| formula | symmetry | functional | remark | result |
|---|---|---|---|---|
| Li2CuSb | F-43m | r²SCAN | without LO-TO splitting | highest phonon wavenumber at q = 0 (without LO–TO splitting) 360 cm-1 |
| Na3VSeS3 | Cc | HSE06 | - | calculated E_g^dir 1.84 eV |
| Ba5Se3Cl4 | R-3m | r²SCAN+rVV10 | - | static k value 9 |
| Ba(OH)Cl (barium hydroxide chloride) | P63mc | r²SCAN | - | e_33,max 0.19 C/m2; hydrostatic charge constant (d_h) 0.3 pC/N; maximum electromechanical coupling coefficient k_t² 1.5 %; minimum principal converse piezoelectric coefficient d with the field along the polar axis -1.9 pC/N; maximum effective transverse piezoelectric coefficient e31,f 0.30 C/m2; max. harvester FoM e31,f²/ε 1.4 GPa |
| intermetallic Li2MgCd | F-43m | r²SCAN | - | atomic volume 19 Å³/atom |
| CaPtGe | Pnma | GGA-PBEsol | - | ΔH_f -0.9 eV per atom |
| TlNbO4 (thallium niobium oxide) | P2/c | HSE06 | - | ΔH_f -1.9 eV per atom |
| Na3LuF6 (sodium lutetium fluoride) | Cm | r²SCAN+rVV10 | - | atomic volume 13 Å³/atom |
| YCdTlPb | Pmmm | GGA-PBEsol | - | fully quasi-harmonic average linear thermal expansivity at 300 K using the PBEsol functional 21.9 ×10⁻⁶ K⁻¹; proportion of the expansion from γ > 0 modes offset by γ < 0 modes at 300 K in PBEsol 0.0 %; mismatch between the PBEsol mean linear thermal expansion coefficient at 300 K and 21 × 10⁻⁶ K⁻¹ 1.8 ×10⁻⁶ K⁻¹ |
| BaBC3N3 | R-3c | r²SCAN, of the electrons alone, at long wavelengths | - | index of refraction (n) 1.989; optical birefringence 0.289 |
| Cs3ReN3 (cesium rhenium nitride) | C2/m | HSE06 | - | calculated E_g^dir 2.06 eV |
| LiBiSe2 (lithium bismuth selenide) | Fdd2 | r²SCAN+D4 | - | ΔH_f -0.8 eV per atom |
| NaBH4 (sodium tetrahydroborate) | P42/nmc | r²SCAN | - | atomic volume 9 Å³/atom |
| SrMgSbAs | Imm2 | r²SCAN+rVV10 | - | ΔH_f -1.0 eV per atom |
| CsInMo2O8 (cesium indium molybdenum oxide) | P-3 | r²SCAN | - | ΔH_f -2.2 eV per atom |
| K2Si2O5 (potassium disilicate) | Cc | r²SCAN+rVV10 | - | atomic volume 16 Å³/atom |